First-principles data

At the RPBE//rev-vdW-DF2 level, CHCHCHCHCHCCHCH(ads) → CHCHCCHCH(ads) + CHCHCH(ads) on η2-phase CuAl(001), Al/Cu-terminated, Miller indices referred to axes b < c < a (remark: not checked against measurements) shows a reaction energy with each species adsorbed separately of -0.24 eV.
According to RPBE//rev-vdW-DF2, the surface step SiHOC(CH3)(CHC(CH3)(O))* → acac* + SiH* on the Co/Si-terminated CoSi2(110) surface (acac: acetylacetonate) (remark: not checked against measurements) has a reaction energy with each species adsorbed separately of -0.55 eV.
At the r2SCAN+rVV10//rev-vdW-DF2 level, the reaction hfac* → CHC(CF3)O* + CF3CO* on Ir(100) (hfac: hexafluoroacetylacetonate) (remark: not checked against measurements) shows a reaction energy with each species adsorbed separately of -0.76 eV.
According to r2SCAN+rVV10, the reaction Al-O + CH3OH → Al-OCH3 + H-O of one molecule with one Al-O bond in non-crystalline LaAlO3 (one representative 1.81 Å bond forming angles of 94°, 97° and 158° at O, with 4 O ligands on the attacked Al and 2 Al and 2 La on the leaving O) (remark: this method missed its lab check on reaction energies; a learned potential made the glass; other bonds change too; the search is unsure in glasses with a metal; the attacked bond doesn't fully break) has a Δ_rE relative to the infinitely separated molecule and glass, negative if exoergic of 1.87 eV.
According to r2SCAN+rVV10//rev-vdW-DF2, the reaction CpH* → cyclo[CCH2CHCHCH]* + H* on Hf/N-terminated HfN(100) (remark: not checked against measurements) has a reaction energy with each species adsorbed separately of 0.51 eV.
According to RPBE//r2SCAN+rVV10, the etch step *Ru + *Cl → RuCl(g) (the Ru is an adatom, and takes Cl from the terrace) on RuAl(110) with 1.0 Cl per nm² on its terrace (1.00 nm² slab cell) (remark: not checked against measurements; its electronic state is in doubt; r2SCAN+rVV10's magnetism here may be an artefact) has an E_rxn to the adsorbed product state of -0.53 eV.
At the rev-vdW-DF2 on r2SCAN+rVV10 geometries level, the reaction In-O + H2 → In-H + H-O of one molecule with one In-O bond in non-crystalline InGaZnO4 (a single bond of length 2.2 Å selected for low TS energy, target In bound to 5 O, departing O bound to 2 Zn plus 2 In at 103°, 104° and 105° from the bond) (remark: the same calculation in r2SCAN+rVV10 missed its lab check on reaction energies; a learned potential made the glass; other bonds change too; the search is unsure in glasses with a metal; reducing the cations instead may be far more favourable; includes a lasting rearrangement of the glass) shows a Δ_rE relative to the infinitely separated molecule and glass, negative if exoergic of 0.00 eV.
According to RPBE//rev-vdW-DF2, the reaction CH3C(O)CHC(CH2)O* → CH3CCHC(CH2)O* + O* on Ni/Si-terminated NiSi(010) (axes b < a < c) (remark: not checked against measurements) has a reaction energy with each species adsorbed separately of -0.71 eV.
According to RPBE//r2SCAN+rVV10, the etch step (*Ge)2GeF2 + F2(g) → (*Ge)GeF3 + *GeF (F2 breaking the Ge-Ge back bond; once the site has reacted with 1 HF) on slab of Ge(111) whose top-layer atoms are each capped with one H (A_cell = 1.25 nm²) (remark: not checked against measurements; a ligand bridges two atoms, which the equation doesn't show; other bonds change too) has a ΔE (separated reactants → product) of -4.29 eV.
At the RPBE//rev-vdW-DF2 level, N$_{2}$H$_{4}$* → NH$_{2}$NH* + H* on Ru(10$\bar{1}$5) precovered with 8.9 NH/nm² (periodic surface cell of 1.35 square nanometres) (remark: not checked against measurements) shows a reaction energy with each species adsorbed separately of 0.40 eV.
At the optB88-vdW//rev-vdW-DF2 level, the elementary step SiCl2N(CH3)2* → SiClN(CH3)2* + Cl* at the Si/Ti-terminated (0001) surface of Ti5Si3 (remark: not checked against measurements; the program warned about an electronic state) shows a reaction energy with each species adsorbed separately of -1.32 eV.
According to rev-vdW-DF2 on r2SCAN+rVV10 geometries, the reaction S-S + H2O → S-OH + H-S of one molecule with one S-S bond in non-crystalline GeS2 (at one 2.05 Å bond picked for a low product, with the attacked S bonded to 2 S, and the leaving S to 1 S and 1 Ge at an angle of 98° to the bond) (remark: the same calculation in r2SCAN+rVV10 missed its lab check on reaction energies; a learned potential made the glass) has a Δ_rE relative to the infinitely separated molecule and glass, negative if exoergic of 0.59 eV.
At the r2SCAN+rVV10 level, the reaction SiH2Cl* → SiH2* + Cl* (decomposition of an adsorbed fragment; the group's Cl moves to a surface Si atom that is three or more bonds from its site, and its Si atom bonds to a surface Si atom that is two bonds from its site) at the two atoms of one dimer (Si-SiH2Cl and Si-Cl) on otherwise clean Si (001)-2×1 surface with −3.0% in-plane lattice strain (in-plane supercell area 2.22 nm²) (remark: not checked against measurements; a state with two lone dangling bonds may have a lower, spin-polarized form; the reference surface relaxed to a lower form) shows an energy of the products relative to the reactants of -0.53 eV.
According to RPBE//rev-vdW-DF2, the reaction Al(EtCp)(CH3)* → Al(EtCp)* + CH3* on Al-terminated Ni2Al3(10-11) (remark: this method puts whole depositions too far uphill; an adsorbate's ring lies on the surface, and has nearly left its metal) has a reaction energy with each species adsorbed separately of -0.94 eV.
At the r2SCAN on r2SCAN+rVV10 geometries level, the reaction Si-O + HCl → Si-Cl + H-O of one molecule with one Si-O bond in a-SiOₓ (x = 1.5, Si44O66 model) (one site picked for a low-lying product, d(Si–O) = 1.63 Å, ∠Si–O–Si = 153°, attacked Si bound to 4 O, leaving O to 2 Si) (remark: the same calculation in r2SCAN+rVV10 missed its lab check on reaction energies; the glass is a bond-switching model) shows a Δ_rE relative to the infinitely separated molecule and glass, negative if exoergic of 0.04 eV.
According to RPBE//rev-vdW-DF2, the reaction SiH4* → SiH3* + H* on Si-terminated tetragonal MoSi2(112) precovered with 2.4 (CH3)3CN per nm² (slab cell with a surface area of 1.65 nm²) (remark: not checked against measurements) has a reaction energy with each species adsorbed separately of -0.39 eV.
According to HSE06-D3(BJ)//r2SCAN+rVV10, the reaction O-Co(C5H5)* + MeOH → O-Co(OMe)* + CpH (co-reactant's ligand exchange; following O-H* + CoCp2 → O-Co(C5H5)* + CpH; the grafted Co is bonded to one O and one OH of the surface) on α-cristobalite SiO2(101) with 4.9 single silanols per nm² (1.63 nm² cell) (remark: not checked against measurements; the reference surface isn't in its lowest form; the reference surface relaxed to a lower form) has a reaction energy with both reactants and products at infinite separation of 0.48 eV, a reaction energy excluding product desorption (separated reactants to adsorbed products) of -0.41 eV and a desorption energy of the volatile product of 0.88 eV.
At the rev-vdW-DF2 level, the loss of one H atom from adsorbed BH3 to the Rh(100) surface, leaving BH2* and H* (remark: not checked against measurements) shows a reaction energy with each species adsorbed separately of -0.45 eV.
According to rev-vdW-DF2, the dissociation step *CCHCHC → *CHCHC + *C on the (111) facet of Pt (remark: not checked against measurements) has a reaction energy with each species adsorbed separately of 0.48 eV.
At the RPBE//r2SCAN+rVV10 level, the reaction O-H* + MgCp2 → O-Mg(C5H5)* + CpH (first ligand exchange) on hydroxylated HfO2(-111) (monoclinic) with 2.3 terminal OH, 2.3 bridging OH and 2.3 H2O per square nanometre (in-plane supercell area 1.31 nm²) (remark: not checked against measurements) shows a reaction energy with both reactants and products at infinite separation of -0.57 eV, a reaction energy excluding product desorption (separated reactants to adsorbed products) of -0.29 eV and a desorption energy of the volatile product of -0.27 eV.
At the r2SCAN+rVV10//rev-vdW-DF2 level, the bond scission step Si2H6* → SiH3SiH2* + H* on the Co/Si-terminated (100) facet of CoSi at an initial coverage of 8.5 Cl* per nm² (slab cell with a surface area of 1.17 nm²) (remark: not checked against measurements; the surface itself rearranges; it may split as it lands; the layer rearranges into a higher form than its reference, and a lower one may exist; the slab's lower magnetic state isn't used) shows a reaction energy with each species adsorbed separately of 0.27 eV.
At the PBE0-D3(BJ) on r2SCAN+rVV10 geometries level, the reaction Si-H + H2 → Si-H + H2 of one molecule with one Si-H bond in a-SiCN:H with 21 at.% H (modeled as Si46N32C26H28) (for a single site chosen for its low-energy transition state, bond length 1.49 Å, the Si under attack bound to 1 H, 1 N and 2 C and the departing H to 1 Si) (remark: the same calculation in r2SCAN+rVV10 missed its lab check on reaction energies; the glass is a bond-switching model; this glass's gap and easiest reactions may be those of defects; an exchange, so it measures only a rearrangement of the glass) shows a reaction energy ΔE (from the isolated molecule and bare glass, byproduct released as gas, negative if favorable) of 0.00 eV.
According to r2SCAN+rVV10, the reaction B-C + HBr → B-Br + H-C of one molecule with one B-C bond in H-containing amorphous SiBCN (8 at.% H, simulated as Si28B24N54C8H10) (at one 1.61 Å bond picked for a low transition state and for a low product, with the attacked B bonded to 2 N and 1 C, and the leaving C to 4 B at angles of 109°, 111° and 118° to the bond) (remark: this method missed its lab check on reaction energies; the glass is a bond-switching model; this glass's gap and easiest reactions may be those of defects) has a Δ_rE relative to the infinitely separated molecule and glass, negative if exoergic of -1.42 eV.
At the RPBE//rev-vdW-DF2 level, the reaction Al(N(CH3)2)2* → Al(N(CH3)2)* + N(CH3)2* on Al-terminated D023-ZrAl3(110) (remark: this method puts whole depositions too far uphill) shows a reaction energy with each species adsorbed separately of 0.03 eV.